compound, case, method, remark, "electronic adsorption energy ΔE_ads, exothermic negative [eV]"
HBr adsorbed on AlN(0001) with OH on 3/4 of the top Al atoms and H₂O on the remaining 1/4, "molecular adsorption, coverage 1.00 nm⁻²", HSE06-D3//r²SCAN+rVV10, "not checked against measurements; the slab has an unscreened polarization field; the surface is metastable, as it has a lower form; at best metastable, as a reacted form is lower in r2SCAN+rVV10", -0.25
"SiH3(NMe2) adsorbed on Pt(111), with a quarter layer of O in fcc hollows (2×2)", "molecular adsorption, coverage 0.94 nm⁻²", r²SCAN+rVV10, "not checked against measurements; at best metastable, as a reacted form is lower in r2SCAN+rVV10", -1.22
NH₂ adsorbed on the hydroxylated (0001) surface of α-Al₂O₃ carrying 5.1 terminal and 5.1 bridging OH per nm², "molecular adsorption, coverage 0.73 nm⁻²", HSE06-D3//r²SCAN+rVV10, "not checked against measurements; at best metastable, as a reacted form is lower in r2SCAN+rVV10; a bond of the surface opens", -0.93
ZrCl4 adsorbed on α-quartz SiO2(0001) with 9.7 F per nm², "coverage 0.70 per nm², intact", rev-vdW-DF2//r²SCAN+rVV10, not checked against measurements, -0.34